NaAu(IO<sub>3</sub>)<sub>4</sub> in P1, vacant Na site, Δμ from equilibrium with the host's decomposition products
functional: r2SCAN with HSE06 band edges
formation energy with Fermi level in mid gap: 1.10 eV

Mg<sub>8</sub>B<sub>5</sub>N<sub>10</sub>I in Imma, C atom occupying a N lattice site, 16j site at (0.14, 0.12, 0.1), most favorable growth conditions for the defect
functional: r2SCAN with HSE06 band edges
formation energy with Fermi level in mid gap: 2.08 eV

MnAlSi in I4mm, In on Si's site, in the growth that favours it most
functional: r2SCAN with HSE06 band edges
formation energy with Fermi level in mid gap: 2.34 eV

antiperovskite Ca<sub>3</sub>SnO, Er atom occupying a Ca lattice site, at the allowed chemical potentials that minimize its formation energy
functional: r2SCAN with HSE06 band edges
formation energy with Fermi level in mid gap: 0.10 eV

CuHg<sub>2</sub>AlTe<sub>4</sub> in Pmn2<sub>1</sub>, vacant Cu site, at the allowed chemical potentials that minimize its formation energy
functional: r2SCAN+rVV10 with HSE06 band edges
formation energy with Fermi level in mid gap: -0.06 eV

RbAuBr<sub>4</sub> in P2<sub>1</sub>/c, Ba atom occupying a Rb lattice site, Δμ from equilibrium with the host's decomposition products
functional: r2SCAN+rVV10 with HSE06 band edges
remark: further charges may be stable
formation energy with Fermi level in mid gap: 0.13 eV

Cu<sub>2</sub>ZnSnSe<sub>3</sub>S in P1, antisite Se on the S sublattice, at the allowed chemical potentials that minimize its formation energy
functional: r2SCAN with HSE06 band edges
formation energy with Fermi level in mid gap: -0.09 eV

CuCdGaS<sub>3</sub> in Cm, antisite Cd on the Cu sublattice, at the allowed chemical potentials that minimize its formation energy
functional: r2SCAN with HSE06 band edges
formation energy with Fermi level in mid gap: 0.15 eV

Ag<sub>10</sub>Si<sub>3</sub>S<sub>11</sub> in P-1, native S interstitial, at the allowed chemical potentials that minimize its formation energy
functional: r2SCAN with HSE06 band edges
remark: further charges may be stable
formation energy with Fermi level in mid gap: 0.64 eV

W<sub>7</sub>MoSe<sub>16</sub> in P-6m2, Re atom occupying a W lattice site, Wyckoff position 3k (0.83, 0.17, 0.5), at the defect's most favourable chemical potential limit
functional: r2SCAN+rVV10 with HSE06 band edges
formation energy with Fermi level in mid gap: 0.77 eV

As2Se3 in C2/m, Cr on As's site, site 4i at 0.3 0 0.86, in the growth that favours it most
functional: r2SCAN+rVV10 with HSE06 band edges
formation energy with Fermi level in mid gap: -0.09 eV

SrLa2O4 in Fd-3m, Y on Sr's site, in the growth that favours it most
functional: r2SCAN with HSE06 band edges
remark: further charges may be stable
formation energy with Fermi level in mid gap: -0.95 eV

Tb3CuSnS7 in P63, Mg on Cu's site, in the growth that favours it most
functional: r2SCAN with HSE06 band edges
remark: further charges may be stable
formation energy with Fermi level in mid gap: 1.04 eV

SrLuCuS<sub>3</sub> in Cmcm, H interstitial defect, at the allowed chemical potentials that minimize its formation energy
functional: r2SCAN with HSE06 band edges
formation energy with Fermi level in mid gap: 1.78 eV

Ca3AsCl3 in Pm-3m, La on Ca's site, in the growth that favours it most
functional: r2SCAN+rVV10 with HSE06 band edges
remark: further charges may be stable
formation energy with Fermi level in mid gap: 0.32 eV

wurtzite ZnTe in P63mc, interstitial H, in the growth that favours it most
functional: r2SCAN+rVV10 with HSE06 band edges
formation energy with Fermi level in mid gap: 1.97 eV

Cu<sub>2</sub>ZnSiS<sub>4</sub> in Pc, antisite Cu on the Zn sublattice, at the allowed chemical potentials that minimize its formation energy
functional: r2SCAN with HSE06 band edges
remark: further charges may be stable
formation energy with Fermi level in mid gap: -0.46 eV

MgHf<sub>2</sub>O<sub>5</sub> in Cmcm, Cl atom occupying an O lattice site, Wyckoff 4c, x = 0, y = 0.77, z = 0.25, in the chemical potential limit that most favors the defect
functional: r2SCAN with HSE06 band edges
remark: further charges may be stable
formation energy with Fermi level in mid gap: -0.11 eV

CuZn2InSe4 in I-42m, In on Zn's site, in the growth that favours it most
functional: r2SCAN with HSE06 band edges
formation energy with Fermi level in mid gap: 0.02 eV

HgCd<sub>7</sub>Te<sub>8</sub> in F-43m, In atom occupying a Cd lattice site, 24g (0.0, 0.25, 0.25), in the defect's most favourable growth limit
functional: r2SCAN+rVV10 with HSE06 band edges
formation energy with Fermi level in mid gap: 0.03 eV

CuBeGaSe<sub>3</sub> in Cm, antisite Ga on the Be sublattice, at the allowed chemical potentials that minimize its formation energy
functional: r2SCAN with HSE06 band edges
remark: further charges may be stable
formation energy with Fermi level in mid gap: 0.68 eV

MgGa2GeN4 in I-42m, Mg vacancy, in the growth that favours it most
functional: r2SCAN with HSE06 band edges
formation energy with Fermi level in mid gap: 5.65 eV

BaAl<sub>4</sub>O<sub>7</sub> in Pnma, K atom occupying a Ba lattice site, at the allowed chemical potentials that minimize its formation energy
functional: r2SCAN with HSE06 band edges
remark: further charges may be stable
formation energy with Fermi level in mid gap: 0.11 eV

α-PtO<sub>2</sub> in P6<sub>3</sub>mc, vacant Pt site, Δμ from equilibrium with the host's decomposition products
functional: r2SCAN+rVV10 with HSE06 band edges
remark: further charges may be stable
formation energy with Fermi level in mid gap: 3.60 eV